{"compound": "amorphous oxide with a metal composition of In:Ga:Zn = 5:1:3", "system": "O atom (bonded to 2 In and 2 Zn at 1.86 to 2.28 Å), defect-free quenched configuration #1", "method": "LAK on r2SCAN geometries", "remark": "such values missed their lab check; a learned potential made the glass", "quadrupole coupling C_Q of ¹⁷O [MHz]": 3.09}
{"compound": "Cl₂ on TiN(111) with the next N layer replaced by a full layer of O", "system": "associative (non-dissociative) adsorption at 1.08 nm⁻²", "method": "vdW-DF2", "remark": "not checked against measurements; an idealized termination; at best metastable, as a reacted form is lower in r2SCAN+rVV10", "adsorption energy (negative if bound) [eV]": -0.23}
{"compound": "clean (110) surface of tungsten", "system": "reaction SiH2I2 → SiHI* + H* + I* (in which further bonds part too), supercell area 1.13 nm², p_gas = 10 Pa", "method": "transition-state theory on rev-vdW-DF2//r2SCAN+rVV10", "remark": "this method missed its lab check on sticking probabilities; a lower, reacted state exists; an upper limit; no saddle was found", "log10 of the reaction probability per collision (250 °C)": 0.0}
{"compound": "w-aluminum nitride", "system": "B–vacancy defect pair (BAl–VN), most stable geometry for each charge state", "method": "r2SCAN", "remark": "not checked against measurements", "transition level above valence band (0/-1) [eV]": 4.20, "pressure coefficient of the transition level's height above the valence band (0/-1) [meV/GPa]": 34, "pressure coefficient of the transition level's depth below the conduction band (0/-1) [meV/GPa]": 8}
{"compound": "sodium–mercury neutral-atom pair in isolation", "system": "energies in the center-of-mass system, collision at zero impact parameter, lowest state found", "method": "scalar-relativistic ωB97M-V", "remark": "not checked against measurements", "distance of closest approach (at 1 eV) [Å]": 2.277, "distance of closest approach (at 3 eV) [Å]": 1.970, "distance of closest approach (at 10 eV) [Å]": 1.621, "distance of closest approach (at 30 eV) [Å]": 1.327, "distance of closest approach (at 100 eV) [Å]": 1.033, "distance of closest approach (at 300 eV) [Å]": 0.780}
{"compound": "clean NiSi(010) (Pnma setting, b the shortest axis)", "system": "surface Si atom (bonded to 4 Ni and Si, and to O of the adsorbate; level with the adsorbate-free surface's top heavy atom) beside reacted WOCl4 (split into Cl3OW (on Ni and Si) and Cl (on Si)), surface coverage 0.89 nm⁻²", "method": "RPBE ΔSCF on r2SCAN+rVV10 geometries", "remark": "its lab check passed, but had no case like this; the thin slab distorts; the surface is metastable, as it has a lower form; other products may be lower", "core-level Si 2p3/2 binding energy (from the Fermi level, calibrated to one measured line) [eV]": 99.96, "core-level Si 2p3/2 binding-energy shift (relative to the substrate's own line) [eV]": 0.28}
{"compound": "the gas-phase dissociation AlCl2(NiPr2) → AlCl2 + NiPr2", "method": "PBE0-D3(BJ)//ωB97X-D3(BJ)", "remark": "not checked against measurements", "bond dissociation energy at 0 K [eV]": 3.73}
{"compound": "ZnInGaO4", "space_group": "R3m", "system": "La on Ga's site, ordered model, neutral, 1e20 defects/cm³, averaged over directions", "method": "r2SCAN + T-matrix and Boltzmann transport", "remark": "this method missed its lab check; the real, disordered material conducts heat much less well; probably a little high, from the phonon mesh", "reduction of the lattice thermal conductivity at 300 K [%]": 26, "added thermal resistivity at 300 K [m K/kW]": 14}
{"compound": "SiF₄ adsorbate on the clean (0001) surface of ruthenium", "system": "associative (non-dissociative) adsorption at 0.99 nm⁻²", "method": "r2SCAN+rVV10", "remark": "this method missed its lab check", "adsorption energy (negative if bound) [eV]": -0.35}
{"compound": "unsupported 6-cation-layer ZrO₂ (001) slab cleaved from the monoclinic P21/c phase", "system": "2 H₂O(ads) per side per cell, cell area 27 Å²", "method": "r2SCAN+rVV10", "remark": "not checked against measurements", "energy relative to the bulk monoclinic (P21/c) phase and free H2O at 0 K [meV per cation]": -14.5}
{"compound": "wurtzite ZnO(0001) with a bridging hydroxyl coverage of 5.6 OH/nm²", "system": "reaction O-H* + ZrCp(NMe2)3 → O-Zr(C5H5)(NMe2)2* + HNMe2 (first ligand exchange), 1.08 nm² supercell", "method": "rev-vdW-DF2//r2SCAN+rVV10", "remark": "r2SCAN+rVV10 missed its lab check on barriers; other bonds change too; the polar slab has an unscreened field", "activation barrier (from the adsorbed state) [eV]": 0.30, "transition-state energy (relative to the separated reactants) [eV]": -1.63, "reverse barrier (from the adsorbed products) [eV]": 0.55, "overall barrier (largest rise from any state to a later one, desorption included) [eV]": 0.32}
{"compound": "amorphous oxide with a metal composition of In:Ga:Zn = 4:1:1", "system": "O atom (bonded to 3 In and 1 Zn; to 3 In without the defect; 2.84 Å from the defect) at an O vacancy holding one H (charge -1; as H on metal; the missing O was bonded to 3 In and 1 Ga; nearest metals In at 1.6 Å, In at 1.7 Å, In at 2.5 Å, In at 3.3 Å and In at 3.4 Å)", "method": "r2SCAN", "remark": "such values missed their lab check; a learned potential made the glass; it may ionize in a larger cell; metals trap two of the electrons, and in HSE06 such forms are almost never as stable as charge +1", "quadrupole coupling C_Q of ¹⁷O [MHz]": -1.96, "field-gradient asymmetry η": 0.49}
{"compound": "Mo(CH2CHCH2)Cp(CO)2 adsorbed on Mo(110) precovered with 1.7 CH2CHCH2 per nm²", "system": "supercell area of 1.75 nm²", "method": "r2SCAN+rVV10//rev-vdW-DF2", "remark": "the same calculation in rev-vdW-DF2 missed its lab check on clean surfaces; an adsorbed state may be short-lived; it may split as it lands", "change in adsorption energy from the clean surface (positive if weaker) [eV]": 0.44}
{"compound": "gas-phase bond fission of GeHF₃ yielding GeF₃ + H", "method": "CCSD(T)//ωB97X-D3(BJ)", "remark": "not checked against measurements", "bond dissociation energy at 0 K [eV]": 3.73}
{"compound": "polar o-phase (Pca21) Hf₀.₅Zr₀.₅O₂ (100) film with 6 layers of metal ions and vacuum on both sides", "system": "polar axis c, Hf and Zr in alternate planes, 1×2 cell, bare, doped with 1 Ti for Hf per 51 Å² cell, dopants in the middle layers", "method": "one-shot HSE06 on r2SCAN+rVV10 orbitals and geometries", "remark": "not checked against measurements; the doped film is only metastable; the k-mesh can miss a band edge", "ionisation energy (face with the higher vacuum level before doping) [eV]": 8.36, "ionisation energy (face with the lower vacuum level before doping) [eV]": 8.18, "electron affinity (face with the higher vacuum level before doping) [eV]": 3.50, "electron affinity (face with the lower vacuum level before doping) [eV]": 3.32, "calculated band gap (counting any surface states) [eV]": 4.86}
{"compound": "α-cristobalite SiO2(101) with 4.9 single silanols per nm²", "system": "C atom (in C7H11HfO2; bonded to H, 2 C and Hf; one of 4 alike) of the adsorbed product of the step O-Hf(MeCp)2(OMe)* + H2O → O-Hf(MeCp)(OH)(OMe)* + MeCpH (earlier: Hf(MeCp)2Me(OMe) binds at O-H and loses Me as CH4), coverage 0.61 per nm²", "method": "HSE06 ΔSCF on r2SCAN+rVV10 geometries", "remark": "its lab check passed, but had no case like this; the product may have lower forms", "core-level C 1s binding energy (from the vacuum level of the adsorbate-free surface, calibrated to one measured line) [eV]": 290.51}